- interstitial O near the interface of Al2O3 on GaN(0001), 3.1 Å into the amorphous Al2O3 from interface 1, the Ga face, (0001), of GaN against Al2O3, bonded to 2 Al + 1 O at charge 0, bonded to 3 Al at charge -2: HSE (remark: one site in one model; a metastable level; this method missed its lab check; includes rebonding) Franck–Condon (vertical) charge transition level, -1 → -2, above the GaN valence band edge 3.00 eV, E$_{relax}$ after vertical transition (-1 → -2) 2.21 eV, mass-weighted displacement ΔQ between charge states -1 and -2 8.3 amu^½ Å